Computed values

According to DFT (r2SCAN), Sc migration by the vacancy mechanism in RuAl (Pm-3m) (on Al's site, paired with a vacancy of Al, rich limits set by the pure elements or spontaneous vacancies, ignoring other compounds) (remark: this method missed its lab check; a structure wasn't relaxed in its final electronic state; an upper bound; the vacancy wasn't relaxed in its final electronic state; diffusion in real samples may be far faster) has an activation energy for diffusion including vacancy formation in the ruthenium-rich limit of 5.68 eV and an activation energy for diffusion including vacancy formation in the aluminum-rich limit of 7.10 eV.
At the one-shot HSE06 on r²SCAN+rVV10 orbitals and geometries level, a substrate-free TiO2 film (tetragonal rutile, P42/mnm) with (110) orientation and 6 layers of cations (2×1 surface cell, unpassivated surfaces, 1 Zn_Ti and 1 V_O per 38 Å² supercell, dopants in the central layers of the slab) (remark: not checked against measurements; one-shot gaps come out too wide in this compound; the k-mesh can miss a band edge) shows an electron affinity referenced to the higher of the slab's two vacuum levels of 4.67 eV, an electron affinity (E_vac − EC), lower-E_vac surface of 4.37 eV and a computed electronic band gap (counting any surface states) of 3.8 eV.
At the RPBE on rescaled rev-vdW-DF2 geometries level, subsurface interstitial O under the Ir(111) surface (the most weakly bound atom of an adsorbed layer of 15.5 O atoms/nm² (9 per cell), with the others left on the surface, most stable site up to 2.15 Å deep) (remark: the same calculation in rev-vdW-DF2 missed its lab check on pure metals; metastable, as a structure with a displaced host atom lies lower; reference state: metastable, as a structure with a displaced host atom lies lower) shows an energy relative to the adsorbed state O* of 1.24 eV.
At the HISS level, C replacing O, plus added H, near the interface of an amorphous Al2O3 layer on amorphous In3GaZn2O8 (distance from interface 1 into the amorphous Al2O3: 0.3 Å) (remark: one site in one model; one charge is only metastable; the glass itself may hold the carrier; the passivant doesn't stay bonded at the defect; includes a wider rearrangement of the stack; an unsure charge correction; its depth differs with its charge; the same calculation in HSE06 missed its lab check) shows a thermodynamic transition level ε(+5/+3) relative to the valence band maximum of amorphous In3GaZn2O8 of 3.48 eV.
According to HSE06-D3(BJ)//r²SCAN+rVV10 with a ωB97M-V cluster correction, the etch step (*O)Si(OH)3 + H2O(g) → *OH + Si(OH)4(g) (H2O breaking the last Si-O back bond; once the site has reacted with 2 H2O) on amorphous SiO2 with a free OH density of 1.4 nm⁻² (Si site with initial Si-O bond lengths of 1.61, 1.63, 1.63 and 1.63 Å, cleavage of the 1.63 Å bond, 1.45 nm² surface cell) (remark: not checked against measurements; one patch of a glass that a learned potential made; one site of one small amorphous model; the reference surface relaxed to a lower form; the surface is metastable, as it has a lower form) has a ΔE_ads prior to reaction (< 0 when bound) of -0.66 eV, an E(separated products) − E(separated reactants) of 0.95 eV, a final-state energy relative to the separated reactants (products still adsorbed) of -0.18 eV and a desorption energy of the gas-phase product of 1.13 eV.
At the HSEsol level, In at the Al position (InAl) in α-alumina (R-3c) (ground-state configuration in each charge state) (remark: the supercell may bias an open shell's anisotropy; not checked against measurements) shows a minimum eigenvalue of the elastic dipole tensor P(q = +1), electron chemical potential at the VBM (positive for a defect that expands the host) of 14.6 eV, an intermediate principal double-force moment of the defect (elastic dipole, positive = expansive), charge +1, Fermi level at the top of the valence band of 17.5 eV and a most positive principal value of the elastic dipole tensor for charge state +1, Fermi level pinned at the VBM (positive for an expansive defect) of 21.4 eV.
At the r²SCAN+rVV10 level, the ligand transfer O* + BBr3 → O-BBr2* + Br*, which hands Br to a top Zr atom (originally bonded to 6 O) on bare monoclinic ZrO2(-111) (1.33 nm² cell) (remark: the ligand ends on another atom) shows a bromine-zirconium distance in the product between the atoms that were meant to bond of 5.46 Å and a length of the B–O bond formed in the reaction, in the product geometry of 1.31 Å.
According to ωB97M-V//ωB97X-D3(BJ), the gas-phase dissociative electron attachment e⁻ + SbH2(NEt2) → SbH2 + NEt2⁻ (remark: not checked against measurements) has a thermochemical threshold Eth(0 K) of 1.30 eV.
At the HSE06 on r²SCAN geometries level, Ni on Ga's site at the As core of the perfect 60° dislocation in GaAs (F-43m) (Burgers vector 1/2⟨110⟩, line along ⟨110⟩, glide plane (111), core structure: glide set, with a 5/7 ring and a single period, one defect per 16.0 Å of line) (remark: the same calculation in r2SCAN missed its lab check in Si; includes the potential of a charged line, which depends on the cell) shows a defect–dislocation binding energy for q = -1, positive for attraction of 0.42 eV.
At the r²SCAN+rVV10 level, a neutral Zn atom on Ga's site in clean GaP (110) facet (1.25 nm² surface cell) shows a q(Zn) from Bader partitioning, first atomic layer of 0.62 e, a q(Zn) from Bader partitioning, layer 2 of 0.64 e, a Bader partial charge on zinc in the 3rd atomic layer of 0.64 e, an atoms-in-molecules charge of Zn, fourth atomic layer of 0.65 e and a Zn Bader charge, sixth atomic layer of 0.65 e.
At the PBEsol ΔSCF on r²SCAN+rVV10 geometries level, a surface Mo atom (bonded to 10 Mo, and to 2 C and Co of the adsorbate; 0.2 Å above the adsorbate-free surface's top heavy atom) beside intact adsorbed dicobalt hexacarbonyl tert-butylacetylene on bare Mo(110) (coverage 0.65 per nm²) (remark: its lab check passed, but had no case like this; partly dissociated, with a bond stretched by over 18%) shows a BE(Mo 3d5/2) relative to the Fermi edge with single-line experimental calibration of 227.95 eV and an EB(Mo 3d5/2) − EB(substrate Mo 3d5/2) of 0.05 eV.
At the r²SCAN+rVV10 level, a shorted capacitor of wurtzite Al0.67Sc0.33N (0001) between Mo(110) electrodes (8 cation planes thick, ordered alloy with zigzag chains of the rarer cation, bcc Mo strained to fit the film, abrupt single-domain model, polarized from bottom to top, with one N vacancy in the outermost layer at the top interface, one per 83 Å², neutral cell, planes counted from the interface that the polarization points away from) (remark: not checked against measurements) shows an out-of-plane polar cation–anion displacement in cation layer 1 of 0.53 Å, an out-of-plane polar cation–anion displacement in cation layer 2 of 0.50 Å, an out-of-plane polar cation–anion displacement in cation layer 3 of 0.51 Å, an out-of-plane polar cation–anion displacement in cation layer 4 of 0.51 Å, an out-of-plane polar cation–anion displacement in cation layer 5 of 0.51 Å and an out-of-plane polar cation–anion displacement in cation layer 6 of 0.51 Å.
According to r²SCAN+rVV10, WF6/Ge(110):H, with each top-layer Ge bonded to a single H (non-dissociative adsorption, θ = 0.74 nm⁻²) (remark: the gap nearly closes, so it's sensitive to the cell and method) has a closest nonbonded contact between adsorbate F and surface Ge of 3.36 Å and a largest change in W-F bond length on adsorption of 0.009 Å.
At the TASK on r²SCAN+rVV10 geometries level, HfS2 in space group P-3m1 doped to 6.2×10²⁰ cm⁻³ with Re on the Hf sublattice (4.17% of sites) (bulk layered material, ordered neutral dopants, lattice constants fixed at pristine r2SCAN+rVV10 values, SOC neglected) (remark: not checked against measurements) shows a conduction band velocity renormalization v/v_undoped at the nominal Fermi level for one electron per dopant (corrected for Brillouin-zone folding) of 0.87, a spectral weight retained by the unfolded CB at the energy that one electron per dopant would fill it to of 70 %, a relative Re weight in conduction-band states at the one-electron-per-dopant filling level of 18 % and a pre-doping CB weight on the replaced atom at EF for 1 e⁻ per dopant of 3.4 %.
At the r²SCAN+rVV10 level, rocksalt CaO with 2 Ca replaced by Zn in a supercell of 16 formula units (one special quasirandom structure, stress-free) (remark: not checked against measurements) shows a ΔE vs. 0.875 rocksalt CaO + 0.125 wurtzite ZnO of 80.7 meV per formula unit.
According to rev-vdW-DF2, an ordered monolayer of the sulfonic acid C6H6O3S (R-SO3H → RSO3* + H*, R = phenyl, H* on a surface anion) on bare wurtzite ZnO(10-10) (2.98 × 10¹⁴ molecules/cm², 1 per cell) (remark: this kind of calculation missed its lab check; such changes were mostly too negative) has a WF shift vs. uncoated substrate (flat-band vacuum-level step) of -0.74 eV.
According to r²SCAN on HSE06 geometries, In at the Ga position adjacent to Ca at the Ga position (InGa–CaGa) in gallium nitride (GaN) (charge 0, spin 1/2, about C1 symmetry, nucleus: Ga with 4 N at 1.92 to 1.95 Å, 1.95 Å from the atom with the most spin) (remark: the isotropic part lacks core polarization; in a test radical the isotropic part was over 25% off the all-electron value) has an A_iso(⁶⁹Ga) of -90.0 MHz and a ⁶⁹Ga anisotropic hyperfine parameter b (A∥ = a + 2b) of 2.06 MHz.
At the hybrid DFT (HSE06) level, the F interstitial adjacent to Mg at the Si position (F_i–Mg_Si) in 4H-silicon carbide (4H polytype, charge +1, spin 1, on the quasi-cubic site of Si, about Cs symmetry, nucleus: Mg with 1 F at 1.78 Å, 4 C at 2.03 to 2.23 Å and 3 Si at 2.55 to 2.58 Å, part of the defect, 2.12 Å from the atom with the most spin) (remark: the isotropic part lacks core polarization) shows a ²⁵Mg principal hyperfine coupling constant of smallest magnitude of 2.40 MHz, a principal value of A(²⁵Mg) with the second-largest magnitude of 2.79 MHz and a largest-magnitude principal value of the ²⁵Mg hyperfine tensor of 7.74 MHz.
At the r²SCAN on r²SCAN+rVV10 geometries level, a Br atom (no bond to the surface; accepting 3 H bonds from N) of reacted HBr (split into Br (with no bond to the surface) and H (on N)) on TiN(111) with a complete NH monolayer at the would-be N positions (areal coverage of 1.08 per square nanometer) (remark: an idealized termination; other products may be lower) shows a Bader effective charge of bromine in the ground state of -0.72 e, a q_Bader(Br) with the core hole (hole charge included) of 0.02 e and a gain in QTAIM electron population of the adsorbate due to the core hole (exaggerates the charge transfer) of 0.26.
At the r²SCAN+rVV10//rev-vdW-DF2 level, the reaction Mo((CH3)3CN)2(N(CH3)2)2* → Mo((CH3)3CN)(N(CH3)2)2* + (CH3)3CN* on Mo/Si-terminated tetragonal MoSi2(110) (remark: this method puts whole depositions too far uphill) shows a reaction energy at infinite separation of the adsorbed species of -2.14 eV.
At the hybrid DFT (HSE06) level, S migration by the vacancy mechanism in MgO (Fm-3m) (path: the lowest for long-range travel, on O's site, paired with a vacancy of O, charge +2) (remark: not checked against measurements) shows a migration barrier Em of 2.42 eV, an activation volume for migration (positive when the barrier increases with pressure) of 6.4 Å^3, a lowest slope of migration energy vs. tensile biaxial strain in the (001) plane among hop orientations of -97 meV/%, a dE_m/dε for in-plane biaxial strain, (001) plane (ε > 0 in tension, max. over orientations) of -87 meV/%, a minimum strain derivative of the migration barrier over orientations, uniaxial stress along [110] (tensile strain positive) of -141 meV/% and a maximum strain derivative of the migration barrier over orientations, uniaxial stress along [110] (tensile strain positive) of 48 meV/%.
According to PBEsol ΔSCF on r²SCAN+rVV10 geometries, an N atom (in a molecule with no bond to the surface; bonded to 2 C and Ta; N-C 1.45 Å, N-Ta 2.04 Å; one of 4 alike) of intact adsorbed Ta(NMe2)5 on β-Si3N4(0001) with 6.0 NH2 and 6.0 NH per nm² (coverage 0.67 per nm²) (remark: not checked against measurements) has a ΔBE(N 1s) referenced to N with 2 C neighbors and one Ta neighbor in gaseous Ta(NMe2)5, 4-atom average of -0.85 eV.
According to rev-vdW-DF2, solid Ru(C5Me5)(CO)2Cl (molecular crystal, space group P-1, 2 formula units per primitive cell, an ordered model of a disordered crystal) (remark: this method missed its lab check on differences between like compounds; melting and decomposition are ignored; this method overstates metal-organics' vapor pressures, on average over tenfold; this functional's sublimation energies depend on the pseudopotentials) has a decimal logarithm of the saturated vapour pressure in Pa at 25 °C of -3.1, a decimal logarithm of the saturated vapour pressure in Pa at 75 °C of -0.3, a decimal logarithm of the saturated vapour pressure in Pa at 125 °C of 1.8, a decimal logarithm of the saturated vapour pressure in Pa at 175 °C of 3.4 and a sublimation point at 1 Torr of 407 K.
At the r²SCAN with half a core hole level, an O atom (neighbours Ga at 1.87 Å (which has 4 O), Zn at 1.97 Å (4 O), In at 2.13 Å (5 O)) in a-InGaZnO (In:Ga:Zn = 3:1:2) (pristine, quenched model 5, 1 eV broadening, energies calibrated against the measured ZnO peak) (remark: not checked against measurements; a learned potential made the glass) shows an O K-edge absorption cross section at the 1st of 3 peaks of 1.03 Mb, a maximum cross-section σ_max of O K-edge absorption peak 2 of 3 of 1.05 Mb and an O K-edge NEXAFS cross section at the 3rd of 3 maxima of 0.49 Mb.
According to a mean-field microkinetic model on RPBE//rev-vdW-DF2 (worse than guessing on published processes), thermal ALD of W on W(110) from W(CO)6, then O2, then NH3 (doses: 10 Pa for 2 s then 100 Pa for 10 s then 100 Pa for 10 s, with 5 s purges) (remark: this model missed its lab check; the model has no sink for the precursor's carbon, so any that stays limits growth; saturation is unsure, as dense layers rebuild the surface; no growth of W, with solid W17O47 favoured; that may be false, as this functional puts deposition too far uphill) has a net W gain per ALD cycle at a substrate temperature of 400 °C of 0.00 atoms/nm².
According to DFT (r2SCAN), an O atom (bonded to 3 In; 3.44 Å from the defect) at interstitial H (charge -1; as H on metal; nearest metals In at 1.8 Å, In at 2.3 Å, Ga at 2.5 Å, In at 3.2 Å and Ga at 3.5 Å) in a-InGaO (In:Ga = 2:1) (remark: such values missed their lab check; a learned potential made the glass; usually not the lowest form at this charge) has a ¹⁷O quadrupole coupling constant (C_Q) of 2.28 MHz and an EFG asymmetry parameter η of 0.53.
At the harmonic transition-state theory on rev-vdW-DF2 level, hydrogen loss from adsorbed SiH3Cl (SiH3Cl* → SiH2Cl* + H*) on the Si-terminated C54-TiSi2(111) slab carrying 3.7 preadsorbed N(CH3)2/nm² (surface cell area 1.36 nm²) (remark: this method missed its lab check on clean surfaces' barriers; the layer rearranges into a higher form than its reference, and a lower one may exist; no saddle, as the path falls straight to the products) shows a base-10 logarithm of the per-site reverse rate constant in s⁻¹ at 300 °C and unit coverages of 9.8.
According to DFT (PBEsol), a 3-atom indium cluster supported on bare β-Mo2N(001) (most favorable lying-down configuration) has a minimum intra-cluster In-In bond length of 3.19 Å, a d_min to surface N of 2.34 Å, a net Bader charge of the cluster of 0.05 e, a net Hirshfeld spin moment of the cluster of 0.0 μB and a binding energy of the cluster to the surface, relative to the free cluster in the same frozen geometry (positive if bound) of 6.70 eV.
At the HSE06 ΔSCF on r²SCAN geometries level, a Ga atom (neighbours O at 1.78, 1.87, 1.87 and 1.94 Å; nearest metal Zn at 2.83 Å; 1.91 Å from the defect) at an O vacancy (charge +2; the missing O was bonded to 3 Ga; nearest metals Ga at 1.7 Å, Ga at 1.9 Å, Ga at 2.5 Å, Ga at 3.3 Å and Zn at 3.3 Å) in a-GaZnO (Ga:Zn = 2:1) (remark: not checked against measurements; a learned potential made the glass; includes a lasting rearrangement of the glass; without the cell's charged background, about 0.2 eV higher per unit of positive charge) shows a Ga 2p core-level binding energy shift relative to the Ga average in the defect-free film of 0.31 eV.
According to G0W0@ωB97X-D3(BJ)//ωB97X-D3(BJ), gaseous WEtCl5 (name: pentachloro(ethyl)tungsten) (remark: not checked against measurements) has an IE of occupied level 7, numbered from the top with degenerate levels merged of 12.8 eV, an IE of occupied level 8, numbered from the top with degenerate levels merged of 13.6 eV, an IE of occupied level 9, numbered from the top with degenerate levels merged of 14.0 eV, an IE of occupied level 10, numbered from the top with degenerate levels merged of 14.2 eV, an IE of occupied level 11, numbered from the top with degenerate levels merged of 14.5 eV and an IE of occupied level 12, numbered from the top with degenerate levels merged of 15.2 eV.
According to DFT (r2SCAN), a Zn atom (bonded to 4 O; 2.72 Å from the defect) at an O vacancy holding two H (charge +2; as one H on metal and a hydroxyl; the missing O was bonded to 1 In, 1 Ga and 1 Zn; nearest metals Ga at 1.7 Å, In at 2.3 Å, Zn at 2.4 Å, In at 3.3 Å and Zn at 3.4 Å) in a-InGaZnO (In:Ga:Zn = 2:1:2) (remark: such values missed their lab check; a learned potential made the glass) has a C_Q (e²qQ/h) of ⁶⁷Zn of 10.4 MHz and an EFG asymmetry parameter η of 0.53.
According to PW6B95-D3(BJ)//ωB97X-D3(BJ), the reactant complex of the gas-phase ligand exchange Al(CH3CH(CH3)O)(CH3)2 + In(CH3)3 → Al(CH3)3 + In(CH3CH(CH3)O)(CH3)2 (singlet state) (remark: not checked against measurements) has a relative enthalpy at 298 K (vs. separated reactants) of -52.5 kJ mol⁻¹.